First-principles data

1. α-cristobalite SiO₂(101) terminated by 4.9 non-geminal single silanol groups per nm², reaction O-H* + CoCp2 → O-Co(C5H5)* + CpH (first ligand exchange), 1.63 nm² surface cell: transition-state theory on HSE06-D3(BJ)//r2SCAN+rVV10 (remark: r2SCAN+rVV10 missed its lab check on barriers; a higher saddle may lie on the way; a spin crossing wasn't calculated; the products lie above the transition state) log k (base 10, s⁻¹) referenced to the adsorbed state, T = 100 °C -1.8, log k (base 10, s⁻¹) referenced to the adsorbed state, T = 200 °C 1.1, log k (base 10, s⁻¹) referenced to the adsorbed state, T = 300 °C 3.1, log k (base 10, s⁻¹) referenced to the adsorbed state, T = 400 °C 4.4
2. (001)-oriented Si with an otherwise H-saturated 2×1 surface reconstruction, reaction F* + H* → HF(g) (recombinative desorption) at the two atoms of one dimer (Si-F and Si-H), 2.36 nm² supercell: transition-state theory on RPBE//r2SCAN+rVV10 (remark: r2SCAN+rVV10 missed its lab check on barriers; the products lie above the transition state; the saddle may be that of another motion) base-10 logarithm of the rate constant in s⁻¹ for crossing the activation barrier at 400 °C -5.6, base-10 logarithm of the rate constant in s⁻¹ for crossing the activation barrier at 600 °C -1.0, base-10 logarithm of the rate constant in s⁻¹ for crossing the activation barrier at 800 °C 1.8, base-10 logarithm of the rate constant in s⁻¹ for crossing the activation barrier at 1000 °C 3.8
3. otherwise clean Si(001)-2×1, with its top three layers of Ge, reaction Cl* + H* → HCl(g) (recombinative desorption) at neighbouring atoms of two dimers in one row (Ge-Cl and Ge-H), 2.36 nm² surface cell: transition-state theory on rev-vdW-DF2//r2SCAN+rVV10 (remark: r2SCAN+rVV10 missed its lab check on barriers; a state with two lone dangling bonds may have a lower, spin-polarized form; the products lie above the transition state) log₁₀ of the first-order rate constant for barrier crossing at 400 °C, in s⁻¹ 5.3, log₁₀ of the first-order rate constant for barrier crossing at 600 °C, in s⁻¹ 7.0, log₁₀ of the first-order rate constant for barrier crossing at 800 °C, in s⁻¹ 8.1, log₁₀ of the first-order rate constant for barrier crossing at 1000 °C, in s⁻¹ 8.9